Calculated properties

With ωB97M-V//ωB97X-D3(BJ), we obtain for the gas-phase dissociation N2H → NH + N (parent molecule: diazenyl radical) (remark: not checked against measurements; the neutral has a lower form) a bond cleavage energy at 0 K of 6.06 eV.
With CCSD(T)//ωB97X-D3(BJ), we obtain for the vapor-phase elimination of atomic H from CH2I to give CHI (remark: not checked against measurements; a ground state's spin is unsure; spin-contaminated) a bond cleavage energy at 0 K of 4.39 eV.
Calculations on the gas-phase dissociation tBuNH2 → NHtBu + H (parent molecule: tert-butylamine) with CCSD(T)//ωB97X-D3(BJ) (remark: not checked against measurements) yield a bond cleavage energy at 0 K of 4.27 eV.
With PBE0-D3(BJ)//ωB97X-D3(BJ), we obtain for the gas-phase dissociation SiCl3(OAc) → SiCl2(OAc) + Cl (remark: not checked against measurements) a bond cleavage energy at 0 K of 4.63 eV.
With PBE0-D3(BJ)//ωB97X-D3(BJ), we obtain for the gas-phase dissociation WO(NMe2) → WO + NMe2 (remark: not checked against measurements; a ground state's spin is unsure) a bond cleavage energy at 0 K of 3.71 eV.
Calculations on the gas-phase dissociation Mo(MeCp)(CO)(NO) → Mo(MeCp)(CO) + NO with ωB97M-V//ωB97X-D3(BJ) (remark: not checked against measurements; far from the other functionals; a ground state's spin is unsure) yield a bond cleavage energy at 0 K of 3.02 eV.
Calculations on FeF(CO)3 → FeF(CO)2 + CO (gas phase) with PBE0-D3(BJ)//ωB97X-D3(BJ) (remark: not checked against measurements; a ground state's spin is unsure) yield a bond cleavage energy at 0 K of 0.84 eV.
With r²SCAN-D4//ωB97X-D3(BJ), we obtain for the gas-phase dissociation BMe2(CH2tBu) → BMe(CH2tBu) + CH3 (remark: not checked against measurements) a bond cleavage energy at 0 K of 3.94 eV.
Calculations on ZrCl4(OH2) → ZrCl4 + H2O (gas phase) with ωB97M-V//ωB97X-D3(BJ) (remark: not checked against measurements) yield a bond cleavage energy at 0 K of 0.64 eV.
With PBE0-D3(BJ)//ωB97X-D3(BJ), we obtain for the gas-phase dissociation SeHMe → SeH + CH3 (remark: not checked against measurements) a bond cleavage energy at 0 K of 2.64 eV.
Calculations on the reaction LiF(g) → Li(g) + F(g) with PBE0-D3(BJ)//ωB97X-D3(BJ) (remark: not checked against measurements) yield a bond cleavage energy at 0 K of 5.61 eV.
Calculations on the vapor-phase elimination of atomic F from TaF5(CO) to give TaF4(CO) with B2GP-PLYP-D3(BJ)//ωB97X-D3(BJ) (remark: not checked against measurements) yield a bond cleavage energy at 0 K of 6.02 eV.
With PBE0-D3(BJ)//ωB97X-D3(BJ), we obtain for the vapor-phase elimination of atomic F from SiHFCl to give SiHCl (remark: not checked against measurements) a bond cleavage energy at 0 K of 5.14 eV.
Calculations on the vapor-phase elimination of atomic H from NiPr to give (CH3)2CN (parent molecule: isopropylnitrene) with PBE0-D3(BJ)//ωB97X-D3(BJ) (remark: not checked against measurements) yield a bond cleavage energy at 0 K of 1.18 eV.
With PBE0-D3(BJ)//ωB97X-D3(BJ), we obtain for the vapor-phase elimination of atomic I from FeI2(CO) to give FeI(CO) (remark: not checked against measurements) a bond cleavage energy at 0 K of 2.22 eV.
With CCSD(T)//ωB97X-D3(BJ), we obtain for the gas-phase dissociation MoCl2(NCMe) → MoCl2 + MeCN (NCMe: acetonitrile) (remark: not checked against measurements; some of this molecule's thresholds have a large triples correction) a bond cleavage energy at 0 K of 1.72 eV.